Formula; System; Method; Remark; Shortest Mo-Ru distance from the solute [Å]; Bader charge of the Mo solute [e]; Hirshfeld magnetic moment of the Mo solute [μB]; Voronoi volume of the Mo solute [Å³]
Mo at the Ru(0001)/TiN(001) coincidence interface; solute at its lowest-energy site, one per 1.01 nm², with TiN strained 3.1% and -0.2% to fit a 16:11 surface-cell match at 4.3° rotation; r2SCAN; an idealized interface, with no sites tried inside the TiN; 2.65; 0.86; 0.00; 14.0